## ordered Ba0.25Ca0.75O (space group #12)
PET-OMat-S (machine-learned potential) results
average volume per atom: 16.2 Å³/atom